Simulation summary

With PBEsol on r2SCAN+rVV10 geometries, we obtain for a free-standing HfO₂ slab (parent phase: tetragonal P42/nmc, orientation: (110), cation layers: 6) (indexed on a 3.6 × 3.6 × 5.2 Å cell, with 1 HCl taken up on each face per 26 Å² cell) (remark: not checked against measurements; the film left that phase as it relaxed, and what it became depends on the search) a surface excess energy per unit area relative to the parent crystal and gaseous HCl at 0 K, averaged over both sides of 0.126 J/m2 and an E_rel w.r.t. monoclinic P21/c bulk and HCl(g) at 0 K of 168.8 meV per cation. Calculations on a vacuum-separated Hf₀.₅Zr₀.₅O₂ (111) slab containing 5 cation planes and constructed from the non-centrosymmetric orthorhombic structure (space group Pca2_1) (polar axis c, Hf and Zr in alternate planes, with 2 H2O taken up on each face per 45 Å² cell) with PBEsol on r2SCAN+rVV10 geometries (remark: not checked against measurements; includes the effect of the field from its faces' net charge) yield a surface excess energy per unit area relative to the parent crystal and gaseous H₂O at 0 K, averaged over both sides of 0.369 J/m2 and an E_rel w.r.t. monoclinic P21/c bulk and H₂O(g) at 0 K of 159.7 meV per cation. Calculations on a freestanding ZrO₂ membrane with (101) faces and 3 cation layers, derived from the centrosymmetric Pbcn polymorph (indexed on a 5.0 × 5.6 × 5.2 Å cell, bare) with HSE06 on r2SCAN+rVV10 geometries (remark: not checked against measurements; the Pbcn crystal isn't quite a minimum; the film left that phase as it relaxed, and what it became depends on the search) yield a surface excess energy per unit area relative to the parent crystal, averaged over both sides of 1.131 J/m2, a relative energy ΔE referenced to monoclinic P21/c bulk of 1066.1 meV per cation and an unsigned vacuum potential jump ΔV_vac between opposite faces of 0.09 eV.